First-principles data

We ran PBE on rhombohedral TiMnFe4Si2 [R-3m] and found that its magnetic moment per atom is 0.38 μB/atom.
We ran r2SCAN on cubic TcPt3 [Pm-3m] (remark: the magnetic order is undecided) and found that its magnetic moment per atom is 0.83 μB/atom.
We ran r2SCAN on tetragonal Al2CrSe4 [I-4] and found that its magnetic moment per atom is 0.57 μB/atom.
We ran r2SCAN on monoclinic Y5Re2O12 [C2/m] and found that its magnetic moment per atom is 0.00 μB/atom.
We ran r2SCAN on tetragonal LaFeGe3 [I4mm] and found that its magnetic moment per atom is 0.23 μB/atom.
We ran r²SCAN+rVV10 on monoclinic AgAuBr3Cl [Cc] and found that its magnetic moment per atom is 0.00 μB/atom.
When monoclinic RbBiO2 [C2/c] is calculated with r2SCAN, the magnetic moment per atom is 0.00 μB/atom.
We ran PBE on cubic TmMgPt2 [Fm-3m] (remark: 4f moments left out) and found that its magnetic moment per atom is 0.00 μB/atom.
We ran r2SCAN on orthorhombic EuMgH4 [Cmc2_1] and found that its magnetic moment per atom is 1.17 μB/atom.
When Ca2HgSi [Fm-3m] is calculated with r2SCAN, the magnetic moment per atom is 0.00 μB/atom.
We ran r2SCAN on monoclinic TlCuMnS2 [Cc] and found that its magnetic moment per atom is 0.00 μB/atom.
We ran r2SCAN on monoclinic KMoP2Se7 [C2] and found that its magnetic moment per atom is 0.00 μB/atom.